DFT results

compound	space group	functional	result
orthorhombic Tl₂KNaBr₄	#65	DFT-r2SCAN	density 4.728 g/cc; ⟨dNN⟩ 3.192 Å; cell parameter a 9.247 Å; lattice constant b 13.04 Å; unit-cell edge length c 4.606 Å; mean Tl–neighbor distance (6 nearest neighbors) 3.265 Å
monoclinic In₂Te₂BrI	#8	r2SCAN+D3(BJ)	formation energy per atom -0.70 eV per atom